BHOC(CH3)(CHC(CH3)(O)) adsorbed on Co(0001) by rev-vdW-DF2 -> closest B(ads)–Co(surf) contact 1.98 Å, closest H(ads)–Co(surf) contact 1.69 Å, closest C(ads)–Co(surf) contact 2.02 Å, closest O(ads)–Co(surf) contact 1.99 Å, r(B–H) within the adsorbate 1.32 Å, r(B–O) within the adsorbate 1.37 Å